Simulation summary

SrGa2H2 (P-3m1, no. 164); DFT-LDA; density of states within about 0.4 eV of the Fermi level: 0.058 states/eV per atom
Ti2HfCN2 (P3m1, no. 156), neutral titanium-site vacancy (next to 3 C and 3 N), 24-atom cell; vdW-DF2; density of states within about 0.4 eV of the Fermi level: 0.260 states/eV per atom